Computed values

LaScF6 (P2/m) / GGA-PBE / volume 15 Å³ per atom
monoclinic ordered Ti0.5Zr0.5Te2 (P2/m, no. 10), uniaxial strain ε = -1.2% along [010] / rev-vdW-DF2 / volume 28 Å³ per atom
monoclinic NiPd2PtSi4 (Pm, no. 6), +3% [010] uniaxial strain, lateral dimensions fixed / PET-OMAD-S (machine-learned potential) / energy relative to the unstrained cell 7.862 meV/atom / uniaxial stress, positive in tension 5.874 GPa
orthorhombic niobium pentoxide (Nb2O5) (Cmmm, no. 65), uniaxial strain ε = +0.8% along [100] / HSE06@PBE / computed band gap 3.4 eV [observed: unstrained Nb2O5 (phase not stated): band gap 3.49 eV]